* orthorhombic Hf0.5Zr0.5O2(100) on amorphous SiO2, O atom (bonded to 1 H at 0.97 Å, 1 Zr at 2.13 Å and 1 Hf at 2.18 Å; bonded to the added H; 1.1 Å into the orthorhombic Hf0.5Zr0.5O2 from the interface) at interstitial H (charge +1; 0.4 Å into the orthorhombic Hf0.5Zr0.5O2 from the interface) in a stack: PBEsol ΔSCF on HSE06 geometries (remark: atoms' shifts narrowly missed their lab check; one small model of the interface; the alloy is an ordered stand-in) O 1s core-level shift relative to the same atom in the defect-free structure 2.14 eV, initial-state contribution to the O 1s core-level shift relative to the same atom without the defect 1.28 eV, final-state term of ΔE_B(O 1s) relative to the same atom in the defect-free model 0.86 eV
* Os2Al3 (I4/mmm), antisite disorder, long-range order parameter 0.00, where 1 is ordered and 0 random, begun with parallel moments, atoms at rest, averaged over directions, two spin channels in parallel: r2SCAN + Kubo-Greenwood on PBEsol geometries (remark: not checked against measurements; spin mixing could raise it; the lattice partly rebuilt itself on relaxing; a cell changed shape, which a film might not allow; this functional tends to overestimate metals' moments) ρ_res 299 uOhm cm
* a-In-Al-O with an In:Al atomic ratio of 2:1: r²SCAN (remark: a learned potential made the glass; not checked against measurements) ⟨q_Bader⟩ of In 1.95 e, ⟨q_Bader⟩ of Al 2.58 e, ⟨q_Bader⟩ of O -1.44 e
* fluorine-terminated rutile SnO₂(110) at 9.3 F nm⁻², reaction Sn(hfac)* + F* + Hhfac(g) → Sn(hfac)2* + HF(g) at a top Sn atom (originally bonded to 5 O and 1 F), lateral cell area of 1.29 nm²: HSE06-D3(BJ)//r2SCAN+rVV10 (remark: not checked against measurements; a state may be metastable; crowded by its periodic images; sensitive to the slab's thickness) reaction energy of the ligand's uptake 1.85 eV
* molybdenum (111) surface with adsorbed BH, simulation cell of 1.2 nm² in the surface plane: rev-vdW-DF2 (remark: at best metastable in rev-vdW-DF2; a forced packing, past saturation) adlayer formation energy per adsorbate at 23.3/nm², with gaseous BH₃ and H₂ as reference states -1.39 eV
* interstitial H in a stack of amorphous Al2O3 between Mo(110) electrodes, 2.7 Å inside the electrode from interface 1, 8.9×10¹³ per cm²: HSE (remark: one site in one model; not checked against measurements) E_form (E_F = electrode Fermi level, μ referenced to molecular H₂) 0.35 eV
* dissociation of adsorbed NH₂NH into adsorbed NH₂N and H on the Hf/N-terminated HfN(100) surface: harmonic transition-state theory on rev-vdW-DF2 (remark: this method missed its lab check on barriers; the program warned about an electronic state) log10 of the forward rate constant in s⁻¹ at 200 °C -5.3, log10 of the forward rate constant in s⁻¹ at 300 °C -2.2, log10 of the forward rate constant in s⁻¹ at 400 °C 0.0, log₁₀(k_−1/s⁻¹), reverse step, per site with θ = 1 for each reacting adsorbate, T = 300 °C 2.1
* gas-phase dissociative electron attachment e⁻ + Sr(allyl)2 → Sr(allyl)⁻ + allyl: ωB97M-V//ωB97X-D3(BJ) (remark: not checked against measurements) thermodynamic threshold energy at 0 K 1.65 eV
* amorphous InGaZnO₄ with a low mass density of 4.75 g cm⁻³, O atom (bonded to 2 In and 1 Ga at 1.90 to 2.07 Å), pristine, quenched model 8: r²SCAN (remark: such values missed their lab check; a learned potential made the glass) nuclear quadrupole coupling constant C_Q of ¹⁷O 5.48 MHz, quadrupole asymmetry parameter η 0.63
* calcium and zirconium co-doped zinc blende AlN, 16.7 at.% Ca and 16.7 at.% Zr on the cation sublattice, fully relaxed, single Al₃₂Ca₈Zr₈N₄₈ SQS: r²SCAN (remark: not checked against measurements) lattice parameter a 4.612 Å
* antiparallel bilayer PtS₂ with eclipsed interfacial anions (AbC CbA stacking), anion sites in capitals, lowest plane first, at a biaxial strain of -2%: r2SCAN+rVV10 (remark: not checked against measurements) ΔE vs. AbC AcB stacking 85.41 meV per unit cell, interlayer separation measured between the facing planes of atoms 3.749 Å
* bare Ru(0001) slab, reaction HfCp(NMe2)3 → Hf(C5H5)(NMe2)2* + NMe2* (HfCp(NMe2)3 = (cyclopentadienyl)tris(dimethylamido)hafnium) at a full inhibitor layer of hexafluoroacetylacetone (enol) (bound by Hhfac → C5HO2F6* + ½ H2; 2.5 per nm²), A = 1.57 nm², P = 10 Pa: transition-state theory on optB88-vdW//r2SCAN+rVV10 (remark: not checked against measurements; from a constrained structure, not a true saddle; the inhibitors move aside, over an unknown barrier; with estimated vibrations) log10 of the first-order rate constant for reaction of the adsorbed species, in s⁻¹, at 250 °C -16.9